crystal; space group; system; method; remark; result
HgMgS2; Cm; -; DFT-HSE06; -; calculated electronic band gap 2.04 eV
L12 Fe3Ga; Pm-3m; Mg substituting for Fe, 1 in 24; DFT-HSE06; doubtful: the cells may differ in a second way, such as a distortion that only some of them made, so their differences needn't come from the stated change; "N(E) within ~0.4 eV of E_F 0.386 states/eV per atom; spin polarization around the Fermi energy -26.50 %; total magnetic moment per cell 65.22 μ_B; maximum spin magnetic moment on a single atom 3.087 μ_B"
(100)-oriented Fr2AsOF5 surface; I4mm; 6.4 Å film; DFT-PBEsol; -; valence band maximum below the vacuum level 5.88 eV
(001)-oriented GeSiO4 surface; P-421m; 5.6 Å film; DFT-r2SCAN; -; valence band maximum below the vacuum level 8.38 eV
Zn2HgCdSe4; Cm; -; DFT-PBEsol; doubtful: the gap is so narrow that the bands may be crossed or inverted; calculated electronic band gap 0.08 eV
InSc3Y4N8; P2/m; neutral Sc-site vacancy (V_Sc) (site 1 of 2), 32-atom cell, from the pure elements; BEEF-vdW; doubtful: it includes the strain energy of another functional's geometry; formation energy 9.20 eV
Ag2Pd17ZnZr4; I4mm; -; DFT-HSE06; -; N(E) within ~0.4 eV of E_F 0.220 states/eV per atom
dolerophanite (Cu2SO5); -; P substitutional on O (P_O) (site 3 of 4), 1 in 20; SOGGA; doubtful: it includes the strain energy of another functional's geometry; ΔE_sub 2.25 eV